Calculations on the reaction MeSO3H → O3SMe* + H* (by O-H scission, opening one of the surface's Si-O bonds; MeSO3H = methanesulfonic acid) on amorphous SiO2 with 4.1 OH/nm² (1.45 nm² cell) with r2SCAN+rVV10 (remark: one patch of a glass that a learned potential made; the slab has a lower form) yield a Bader charge of the reacting Si atom at the transition state of 3.34 e and a Bader charge of the reacting H atom at the transition state of 0.65 e.